Within LDA, Bi₂InSbSe₆ (Pm) is found to have a formation energy referenced to the P21/m phases of BiSbSe₃ and BiInSe₃ of 4.914 meV per atom.